| crystal | symmetry | method | remark | result |
|---|---|---|---|---|
| Al6As4O15 | No. 2 | HSEsol | - | formation energy -2.43 eV/atom |
| GeBO3 | No. 148 | HSE06 | without LO-TO splitting | highest zone-center phonon 1255 cm-1 |
| RhLa2Si3 | No. 191 | r2SCAN | - | redness a* less yellowness b* -4.0 |
| Nb6AuSi | Pm-3 | a learned potential, on a structure that the potential relaxed and DFT didn't | - | volume by a learned potential, on a structure that it relaxed and DFT didn't 16.91 Å³ per atom; formation energy by a learned potential, on a structure that it relaxed and DFT didn't -0.230 eV per atom; energy above rivals by a learned potential, on a structure that it relaxed and DFT didn't 80 meV per atom |